DFT results

r²SCAN gives a Si dangling bond (backed by two Si and one Ge) near the interface of HfO2/SiO2 on Si0.75Ge0.25(001) strained to Si (0.4 Å into the Si0.75Ge0.25 from interface 1, the upper (001) face of Si0.75Ge0.25 against SiO2, total charge 0, reaction: Si• + HCl → Si-Cl + H) (remark: one path at one site in one model; an end point may not be fully relaxed; not checked against measurements) a ΔE of reaction, isolated reactants to isolated products of 0.45 eV.

HSE gives a Si dangling bond (backed by three Si) near the interface of HfO2/SiO2 on Si(001) (0.6 Å into the Si from interface 4, the lower (001) face of Si against SiO2, total charge 0, reaction: Si• + HF → Si-F + H) (remark: one path at one site in one model; not checked against measurements) a ΔE of reaction, isolated reactants to isolated products of 0.62 eV.